First-principles data

| crystal | case | method | remark | result |
|---|---|---|---|---|
| m-HfO2(-111) surface with mixed hydroxylation, 2.3 bridging and 2.3 terminal OH per nm² | reaction O-Ta(NMe2)4* + H2O → O-Ta(NMe2)3(OH)* + HNMe2 (co-reactant's ligand exchange; following O-H* + Ta(NMe2)5 → O-Ta(NMe2)4* + HNMe2; the grafted Ta is bonded to one O and one OH of the surface), lateral cell area of 1.31 nm² | transition-state theory on ωB97M-V//r²SCAN+rVV10 | r2SCAN+rVV10 missed its lab check on barriers; a barrierless path may exist; the barrier may be largely the molecule's release from another site | log₁₀ of the rate of crossing the barrier from the gas, per free site, in s⁻¹, at p = 1 Torr and T = 200 °C -0.6; log₁₀ of the rate of crossing the barrier from the gas, per free site, in s⁻¹, at p = 1 Torr and T = 300 °C -0.1; log₁₀ of the rate of crossing the barrier from the gas, per free site, in s⁻¹, at p = 1 Torr and T = 400 °C 0.2; log10 k_ads→TS (k in s⁻¹) at 100 °C -3.4; log10 k_ads→TS (k in s⁻¹) at 200 °C 0.2; log10 k_ads→TS (k in s⁻¹) at 300 °C 2.5 |
| α-cristobalite SiO2(101) with 4.9 single silanols per nm² | reaction O-SiH2Me* + H2O → O-SiHMe(OH)* + H2 (co-reactant's ligand exchange; following O-H* + SiH3Me → O-SiH2Me* + H2; the grafted Si is bonded to one O of the surface), 1.63 nm² cell | transition-state theory on HSE06-D3(BJ)//r²SCAN+rVV10 with a CCSD(T) cluster correction | r2SCAN+rVV10 missed its lab check on barriers | base-10 logarithm of the forward reaction rate (s⁻¹ per vacant site) for the gaseous reactant at 1 Torr and 100 °C -12.4; base-10 logarithm of the forward reaction rate (s⁻¹ per vacant site) for the gaseous reactant at 1 Torr and 200 °C -9.9; base-10 logarithm of the forward reaction rate (s⁻¹ per vacant site) for the gaseous reactant at 1 Torr and 300 °C -8.2; base-10 logarithm of the forward reaction rate (s⁻¹ per vacant site) for the gaseous reactant at 1 Torr and 400 °C -7.0; log10 surface reaction rate constant (s⁻¹, from the adsorbed state, 100 °C) -9.7; log10 surface reaction rate constant (s⁻¹, from the adsorbed state, 200 °C) -5.6 |